DFT results

crystal, space group, system, functional, remark, result
polar orthorhombic (Pca21) ZrO₂ with Y on 6.25% of the cation sites and V on 6.25% of the cation sites, -, "stress-free, one quasi-random Zr28Y2V2O64 cell, uniform polarization reversal with the polar and spacer layers swapping roles", DFT (LDA), the same calculation in r2SCAN+rVV10 missed its lab check; real films switch at far lower fields, "intrinsic coercive field for forward switching, from the steepest slope of the energy path 9.7 MV/cm; E_c,int from the path's maximum slope, backward direction 7.8 MV/cm"
a single Al adatom at an A step (with a square microfacet) of Ni(111), -, -, r²SCAN+rVV10, this method missed its lab check on barriers, "upper-terrace diffusion barrier (hopping) 0.066 eV; step-edge diffusion barrier (hopping along the step's foot) 0.391 eV; downhill hopping barrier across the step, from the upper edge 0.462 eV; Ehrlich–Schwoebel barrier for hopping (step-descent saddle energy minus terrace saddle energy) 0.488 eV; step-down diffusion barrier via atomic exchange, relative to the upper-edge site 0.427 eV; ESB for descent by exchange (descent transition state relative to terrace transition state) 0.453 eV"
MgZnO₂ (Pmc21) with 6.25% of the Zn sites occupied by Ge (1.3×10²¹ cm⁻³), -, "ordered alloy, periodic array of neutral dopants, at the undoped r2SCAN lattice, lowest competing form, site symmetry 1", DFT-r2SCAN, not checked against measurements, energy relative to the preferred form with site symmetry m 0.19 eV; average bond length around Ge 2.159 angstrom; minimum nearest-neighbour distance of Ge 1.935 angstrom; largest distance from Ge to a nearest neighbor 2.809 angstrom; displacement Δr of Ge relative to the host lattice site 0.11 angstrom
clean amorphous Al₂O₃ surface, -, "C atom (in C4H12NSi; bonded to 3 H and Si; one of 2 alike) of reacted SiMe3(NMe2) (split into C4H12NSi (on Al and O) and CH3 (on Al)), coverage 0.90 per nm²", r²SCAN on r²SCAN+rVV10 geometries, "one small patch, and a learned potential made the glass; other products may be lower", "ground-state partial charge on C from Bader analysis -0.80 e; C Bader charge (core-hole state, incl. hole charge) -1.43 e; increase in the adsorbate's Bader electron population with the core hole (an overestimate of the charge transfer) 0.09; difference between the highest and lowest initial-state C 1s shifts of like atoms 0.15 eV"
boundary diffusion of Ti along the Σ5 (001) TGB in face-centered cubic Rh, -, -, DFT-r2SCAN, this method missed its lab check; may depend on the cell's width, "activation energy difference relative to bulk diffusion, along the easiest direction -1.77 eV; minimum Q_gb plus segregation energy, relative to lattice diffusion -1.93 eV"
HfSiO₄, "I4₁/amd, no. 141", "Al_Si–Al_Si pair, in its lowest form at each charge", DFT-r2SCAN, not checked against measurements, "lowest eigenvalue of the elastic dipole tensor in charge state 0 (positive for lattice expansion) 5.8 eV; P_2 (q = 0), elastic dipole tensor eigenvalue with P_1 ≤ P_2 ≤ P_3 (positive for expansion) 11.8 eV; elastic dipole tensor, max. principal value (q = 0, > 0 for expansion) 24.0 eV"
amorphous Ga-Zn oxide (Ga:Zn = 1:1), -, "Zn atom (with a share of the trapped electrons; neighbours O at 1.91 and 1.99 Å; nearest metal Ga at 2.35 Å; 4.66 Å from the defect) at interstitial H (charge -1; as a hydroxyl; nearest metals Ga at 2.5 Å, Zn at 2.6 Å, Zn at 2.7 Å, Ga at 2.7 Å and Ga at 3.6 Å)", DFT-r2SCAN, such values missed their lab check; a learned potential made the glass; metals trap two of the electrons; includes a lasting rearrangement of the glass, C_Q(⁶⁷Zn) 39.6 MHz; asymmetry parameter η of the electric field gradient tensor 0.37
h-BN, "P6₃/mmc, no. 194", "C_N–Hᵢ pair, at the measured lattice, charge -1, spin 1/2, about C3v symmetry, nucleus: C with 1 H at 1.29 Å and 3 B at 1.51 Å, part of the defect, 1.29 Å from the atom with the most spin", r²SCAN on HSE06 geometries, this charge is never the stable one; in a test radical the isotropic part was over 25% off the all-electron value, isotropic ¹³C hyperfine coupling constant 95.3 MHz; axial component b of the carbon-13 hyperfine tensor (A∥ = a + 2b) 4.34 MHz
the reaction CH3NH2* → CH3NH* + H* on Si-terminated Mo5Si3(110), -, -, rev-vdW-DF2, not checked against measurements, "reaction energy E_rxn, non-interacting separate adsorbates -0.89 eV"
amorphous In-Ga-Zn-O (In:Ga:Zn = 4:1:1), -, "O atom (bonded to 2 In and 1 Ga; 2.73 Å from the defect) at an O vacancy holding one H (charge -1; as H on metal; the missing O was bonded to 3 In and 1 Zn; nearest metals In at 1.9 Å, Zn at 2.2 Å, In at 2.3 Å, In at 2.5 Å and Ga at 3.2 Å)", DFT-r2SCAN, "such values missed their lab check; a learned potential made the glass; it may ionize in a larger cell; metals trap two of the electrons, and in HSE06 such forms are almost never as stable as charge +1", nuclear quadrupole coupling constant C_Q of ¹⁷O 4.00 MHz; asymmetry parameter η of the electric field gradient tensor 0.35
precursor complex for the gas-phase WOF₄ + SiHCl → WO(SiHClF)F₃ insertion, -, singlet, ωB97M-V//ωB97X-D3(BJ), not checked against measurements, relative enthalpy at 298 K (vs. separated reactants) -66.8 kJ mol⁻¹
reaction Cu(CF2C(O)CHC(CF3)O)(hfac)* → Cu(hfac)* + CF2C(O)CHC(CF3)O* on Al/Cu-terminated η2-CuAl(001) (axes b < c < a), -, hfac: hexafluoroacetylacetonate, optB88-vdW//rev-vdW-DF2, "the same calculation in rev-vdW-DF2 missed its lab check; the barrier may be too low, as DFT didn't follow the whole path", activation energy from the adsorbed reactant 0.15 eV